Computed values

[r2SCAN+rVV10] PuCs₂I₂Br₄ (space group I4/mmm, tetragonal): magnitude of the spin contribution to the plutonium magnetic moment in the presence of SOC = 4.10 μ_B
[r2SCAN+rVV10] Hg2In2PaI6 (space group C2/m): magnitude of the spin contribution to the protactinium magnetic moment in the presence of SOC = 0.96 μ_B
[DFT (r2SCAN)] Pt₁₂PdCo₃ (space group P4/mmm, tetragonal): magnitude of the spin contribution to the cobalt magnetic moment in the presence of SOC = 2.29 μ_B, magnitude of the spin contribution to the platinum magnetic moment in the presence of SOC = 0.23 μ_B, total spin magnetic moment with spin-orbit coupling = 9.30 μB per formula unit
[DFT (r2SCAN)] Ga₅Ir₆Co (space group Immm, orthorhombic): magnitude of the spin contribution to the cobalt magnetic moment in the presence of SOC = 2.07 μ_B, magnitude of the spin contribution to the iridium magnetic moment in the presence of SOC = 0.11 μ_B, total spin magnetic moment with spin-orbit coupling = 2.62 μB per formula unit
[r2SCAN+rVV10] VHf₂Se₆ (space group C2/m, monoclinic): magnitude of the spin contribution to the vanadium magnetic moment in the presence of SOC = 1.41 μ_B, total spin magnetic moment with spin-orbit coupling = 1.24 μB per formula unit
[DFT (r2SCAN)] Cs4CaNp3O12 (space group Im-3m): magnitude of the spin contribution to the neptunium magnetic moment in the presence of SOC = 0.90 μ_B
[DFT (r2SCAN)] NiCm₆Si₂S₁₄ (space group P3, trigonal): magnitude of the spin contribution to the nickel magnetic moment in the presence of SOC = 1.40 μ_B, Cm spin moment magnitude (with SOC) = 6.52 μ_B
[DFT (r2SCAN)] IrCoMg₂Ge₂ (space group Ibam, orthorhombic): magnitude of the spin contribution to the cobalt magnetic moment in the presence of SOC = 0.61 μ_B
[DFT (r2SCAN)] Pu₂YLi₃S₆ (space group C2/m, monoclinic): magnitude of the spin contribution to the plutonium magnetic moment in the presence of SOC = 4.53 μ_B
[r2SCAN+rVV10] AlY₃Te (space group C2/m, monoclinic): magnitude of the spin contribution to the yttrium magnetic moment in the presence of SOC = 0.10 μ_B
[DFT (r2SCAN)] In₄Co₂Hf₅ (space group Pbam, orthorhombic): magnitude of the spin contribution to the cobalt magnetic moment in the presence of SOC = 1.02 μ_B
[DFT (r2SCAN)] Pt₃Pd₄Cr₂ (space group C2/m, monoclinic): magnitude of the spin contribution to the chromium magnetic moment in the presence of SOC = 3.20 μ_B
[r2SCAN+rVV10] Pu₂CrK₂Se₆ (space group C2/m, monoclinic): magnitude of the spin contribution to the chromium magnetic moment in the presence of SOC = 3.00 μ_B, magnitude of the spin contribution to the plutonium magnetic moment in the presence of SOC = 4.32 μ_B, total spin magnetic moment with spin-orbit coupling = 11.72 μB per formula unit
[r2SCAN+U+rVV10] UFe₂I₈ (space group C2/m, monoclinic): magnitude of the spin contribution to the iron magnetic moment in the presence of SOC = 3.54 μ_B, magnitude of the spin contribution to the uranium magnetic moment in the presence of SOC = 2.01 μ_B
[DFT (r2SCAN)] Pt₅Ni₄ (space group I4/mmm, tetragonal): magnitude of the spin contribution to the nickel magnetic moment in the presence of SOC = 0.97 μ_B, magnitude of the spin contribution to the platinum magnetic moment in the presence of SOC = 0.36 μ_B, total spin magnetic moment with spin-orbit coupling = 5.38 μB per formula unit
[DFT (r2SCAN)] CoFeTaHf (space group F-43m, cubic): magnitude of the spin contribution to the hafnium magnetic moment in the presence of SOC = 0.18 μ_B, magnitude of the spin contribution to the tantalum magnetic moment in the presence of SOC = 0.21 μ_B, magnitude of the spin contribution to the iron magnetic moment in the presence of SOC = 1.46 μ_B, magnitude of the spin contribution to the cobalt magnetic moment in the presence of SOC = 1.43 μ_B, total spin magnetic moment with spin-orbit coupling = 1.98 μB per formula unit